Computed values

When oxygen loss from adsorbed HCOOH (HCOOH* → CHOH* + O*) on the Ir(211) slab carrying 1.6 preadsorbed C5H4Me groups per nm² (slab area 1.82 × 10⁻¹⁴ cm² per cell) is calculated with rev-vdW-DF2 (remark: this method missed its lab check on clean surfaces' barriers; the clean surface's cell may differ in width), the ΔEa,app (covered − clean), with gas-phase reference states is -0.06 eV.
When CH3CH2I(a) → CH3CHI(a) + H(a) on Ru(0001) precovered with 1.3 2,3-dimethylbutadiene/nm² (1.59 nm² cell, dmbd: 2,3-dimethylbutadiene) is calculated with optB88-vdW//rev-vdW-DF2 (remark: the same calculation in rev-vdW-DF2 missed its lab check on clean surfaces' barriers; only an estimate, as no saddle converged; the clean surface's cell may differ in width; the clean surface's value is doubtful; further bonds break past the saddle; the top lies below the separated reactants or products), the ΔEa,app (covered − clean), with gas-phase reference states is 0.64 eV.
When the reaction Ni(CH2CHCH2)(Cp)* → Ni(Cp)* + CH2CHCH2* on Al/Ni-terminated NiAl(110) precovered with 10.7 H per nm² (slab area 0.94 × 10⁻¹⁴ cm² per cell) is calculated with rev-vdW-DF2 (remark: this method missed its lab check on clean surfaces' barriers; DFT didn't follow the whole path; the clean surface's value is doubtful), the ΔEa,app (covered − clean), with gas-phase reference states is -0.30 eV.
We ran RPBE//rev-vdW-DF2 on decomposition of SiH2Cl2* to SiH2Cl* + Cl* on Ni/Si-terminated NiSi(111) preloaded with 1.9 (Cp)/nm² (slab area 1.54 × 10⁻¹⁴ cm² per cell) (remark: getting through the layer probably has a higher barrier; only an estimate, as no saddle converged; the clean surface's cell may differ in width; the clean surface's value is doubtful; it binds differently on the clean surface) and found that its ΔEa,app (covered − clean), with gas-phase reference states is -0.29 eV.
When cleavage of Ni(CH2CHCH2)2* into Ni(CH2CHCH2)(CH2CHCH)* + H* on a δ-Ni2Si(100) slab (cell axes b < a < c) terminated by Ni and pre-covered by 4.8 I per nm² (slab area 1.05 × 10⁻¹⁴ cm² per cell) is calculated with r²SCAN+rVV10//rev-vdW-DF2 (remark: the same calculation in rev-vdW-DF2 missed its lab check on clean surfaces' barriers; it binds differently on the clean surface), the ΔEa,app (covered − clean), with gas-phase reference states is 2.15 eV.
We ran optB88-vdW//rev-vdW-DF2 on the reaction Rh(acac)3* → Rh(acac)2* + acac* on Rh(111) precovered with 3.2 C2H5 per nm² (1.57 nm² cell, acac: acetylacetonate) (remark: the same calculation in rev-vdW-DF2 missed its lab check on clean surfaces' barriers; DFT didn't follow the whole path; the clean surface's value is doubtful) and found that its ΔEa,app (covered − clean), with gas-phase reference states is 1.43 eV.
We ran RPBE//rev-vdW-DF2 on the reaction Al(CH3)2Cl* → Al(CH3)2* + Cl* on Al-terminated Al3Ti(110) precovered with 15.0 F per nm² (1.4 nm² cell) (remark: the layer has a lower arrangement that the search missed; the surface itself rearranges; the layer rearranges into a higher form than its reference, and a lower one may exist; may include a further rebuilding of the surface; only an estimate, as no saddle converged; it binds differently on the clean surface; the clean surface's value is doubtful) and found that its ΔEa,app (covered − clean), with gas-phase reference states is 0.00 eV.
When the reaction SiH3Cl* → SiH2Cl* + H* on Si-terminated PtSi(011) (axes b < a < c) precovered with 3.8 CH3 per nm² (slab area 1.58 × 10⁻¹⁴ cm² per cell) is calculated with RPBE//rev-vdW-DF2 (remark: it binds differently on the clean surface), the ΔEa,app (covered − clean), with gas-phase reference states is -0.16 eV.
When the reaction SiH2I2* → SiH2I* + I* on Ru/Si-terminated CsCl-type RuSi(110) precovered with 6.2 CO per nm² (0.97 nm² cell) is calculated with r²SCAN+rVV10//rev-vdW-DF2 (remark: the same calculation in rev-vdW-DF2 missed its lab check on clean surfaces' barriers; the saddle has no imaginary mode on a rigid slab; the clean surface's value is doubtful), the ΔEa,app (covered − clean), with gas-phase reference states is 1.87 eV.
When the reaction SiH2Cl2* → SiH2Cl* + Cl* on Si-terminated C54-TiSi2(111) precovered with 3.9 (Cp) per nm² (slab area 1.82 × 10⁻¹⁴ cm² per cell) is calculated with optB88-vdW//rev-vdW-DF2 (remark: the same calculation in rev-vdW-DF2 missed its lab check on clean surfaces' barriers; the layer has a lower arrangement that the search missed; the barrier may be too high, as the path starts above the reactants' lowest state; only an estimate, as no saddle converged; it binds differently on the clean surface; the clean surface's cell may differ in width; the clean surface's value is doubtful; further bonds break past the saddle), the ΔEa,app (covered − clean), with gas-phase reference states is 0.92 eV.
When the MoI* → Mo* + I* step on Si-terminated Mo3Si(110) carrying a preadsorbed silicon density of 11.8 per nm² (slab area 1.35 × 10⁻¹⁴ cm² per cell) is calculated with r²SCAN+rVV10//rev-vdW-DF2 (remark: the same calculation in rev-vdW-DF2 missed its lab check on clean surfaces' barriers; the barrier may be too high, as the path starts above the reactants' lowest state; the surface itself rearranges), the ΔEa,app (covered − clean), with gas-phase reference states is -0.85 eV.
We ran RPBE//rev-vdW-DF2 on the dissociation of W(CH3)6* into W(CH2)(CH3)5* and H* on the Si-terminated (112) surface of tetragonal WSi2 precovered with 7.2 H atoms/nm² (slab area 1.24 × 10⁻¹⁴ cm² per cell) (remark: only an estimate, as no saddle converged; the clean surface's value is doubtful) and found that its ΔEa,app (covered − clean), with gas-phase reference states is -0.04 eV.
When the SiH3N(CH3)2* → N(CH3)2* + SiH3* step on Si-terminated NbSi2(10-12) already holding 7.8 CH3* per nm² (slab area 1.53 × 10⁻¹⁴ cm² per cell) is calculated with rev-vdW-DF2 (remark: this method missed its lab check on clean surfaces' barriers; the saddle has no imaginary mode on a rigid slab; the surface itself rearranges; the layer rearranges into a higher form than its reference, and a lower one may exist; may include a further rebuilding of the surface; it binds differently on the clean surface), the ΔEa,app (covered − clean), with gas-phase reference states is 2.47 eV.
When the elementary step Al(C2H5)3* → Al(C2H5)2* + C2H5* on RhAl(110) (Al/Rh termination) precovered with 9.9 F per nm² (slab area 1.01 × 10⁻¹⁴ cm² per cell) is calculated with r²SCAN+rVV10//rev-vdW-DF2 (remark: the same calculation in rev-vdW-DF2 missed its lab check on clean surfaces' barriers; the layer has a lower arrangement that the search missed; the surface itself rearranges; counts from the reactant's rearranged layer; the top may be too high, as its layer is in a higher form than the reactant's; the search may have missed a lower arrangement of the layer; may include a further rebuilding of the surface; it binds differently on the clean surface), the ΔEa,app (covered − clean), with gas-phase reference states is -0.62 eV.
When the reaction Cu(hfac)(vtms)* → Cu(hfac)* + vtms* on Al-terminated θ-CuAl2(001) precovered with 1.6 CH3CH(CH2)CH3 per nm² (1.83 nm² cell, hfac: hexafluoroacetylacetonate, vtms: vinyltrimethylsilane, SiC5H12) is calculated with optB88-vdW//rev-vdW-DF2 (remark: the same calculation in rev-vdW-DF2 missed its lab check on clean surfaces' barriers; the layer has a lower arrangement that the search missed; the barrier may be too high, as the path starts above the reactants' lowest state; the saddle has no imaginary mode on a rigid slab; the layer rearranges into a lower form than its reference; the clean surface's value is doubtful), the ΔEa,app (covered − clean), with gas-phase reference states is -0.45 eV.
We ran optB88-vdW//rev-vdW-DF2 on the reaction Rh(CH2CHCH2)(CO)2* → Rh(CH2CHCH2)(CO)* + CO* on Si-terminated MnP-type RhSi(011) (axes b < a < c) precovered with 12.6 Si per nm² (1.58 nm² cell) (remark: the same calculation in rev-vdW-DF2 missed its lab check on clean surfaces' barriers; the barrier may be too high, as the path starts above the reactants' lowest state; the search may have missed a lower arrangement of the layer; the clean surface's value is doubtful) and found that its ΔEa,app (covered − clean), with gas-phase reference states is 1.23 eV.